First-principles data

r2SCAN meta-GGA predicts that NbCuZnAl [Pmmm] has an elastic stiffness constant C44 of 88.0 GPa, an elastic stiffness constant C55 of 107 GPa and an elastic stiffness constant C66 of 111 GPa.